First-principles data

formula  symmetry  functional  energy above the hull (EAH) [meV/atom]  cohesive energy (E_coh) [eV atom⁻¹]  density [g/cm³]
RbMgPO4·6H2O  Pmn21  r²SCAN+rVV10  0.0  4.07  2.25